According to SevenNet-l3i5 (machine-learned potential), MgZn2O3 [I-4m2] ((001) biaxial strain, ε = +2.4%) (remark: without LO-TO splitting) has a highest phonon wavenumber at q = 0 (without LO–TO splitting) of 541 cm^-1.

According to PET-OMat-S (machine-learned potential), CuHfTiSb3 [Pmm2] has an E_form of -0.30 eV/atom.

According to LDA, K2Te [Fm-3m] has a theoretical energy band gap of 1.90 eV.

At the LDA level, NiAl7 [I4/mmm] ((001) biaxial strain, ε = +3.6%) (remark: doubtful) shows a strain energy of 27.07 meV per atom.

At the r²SCAN+D3(BJ) level, silicon carbide [Pmma] shows a DOS within ~0.2 eV of E_F of 0.202 states/eV per atom and a mean Fermi velocity ⟨v_F⟩ of 8.182 10⁵ m/s.

According to PBEsol, ordered Sn0.5Ge0.5Te [P4/mmm] ((100) biaxial strain, ε_∥ = +2%, ε_⊥ = 0) (remark: without LO-TO splitting) has a highest phonon wavenumber at q = 0 (without LO–TO splitting) of 90 cm^-1.

At the SevenNet-l3i5 (machine-learned potential) level, PbGe7 [Pmm2] shows an E_form of 0.08 eV/atom.

According to PBE0, Al2PAs [R3m] (+2.4% biaxial strain in the (0001) plane) has a theoretical energy band gap of 2.75 eV.